Within transition-state theory on HSE06-D3(BJ)//r²SCAN+rVV10 with a ωB97M-V cluster correction, the etch step (*Si)3CH + HCl(g) → (*Si)3CCl + H2(g) (HCl replacing H) on 4H-SiC(000-1) surface with each topmost C atom terminated by one H atom (0.98 nm² cell) (remark: r2SCAN+rVV10 missed its lab check on barriers; on the hexagonally stacked one of this polytype's two terraces) is found to have a log10 of the reaction rate per free site in s⁻¹ from the gas phase at 1 Torr and 25 °C of -58.9, a log10 of the reaction rate per free site in s⁻¹ from the gas phase at 1 Torr and 250 °C of -31.8, a log10 of the reaction rate per free site in s⁻¹ from the gas phase at 1 Torr and 600 °C of -17.1, a log₁₀[k(25 °C)/s⁻¹] for reaction from the adsorbed complex of -53.1 and a log₁₀[k(250 °C)/s⁻¹] for reaction from the adsorbed complex of -24.9.
Li substituting for Ga (LiGa) in Al$_{7}$GaN$_{8}$ in Cm, no. 8 (an ordered alloy) was studied in r2SCAN, where its d$_{min}$(Li–N), q = -1 equals 1.95 Å, its lithium displacement from the lattice site in the -1 charge state equals 0.21 Å, its d$_{min}$(Li–N), q = -2 equals 2.00 Å and its lithium displacement from the lattice site in the -2 charge state equals 0.01 Å.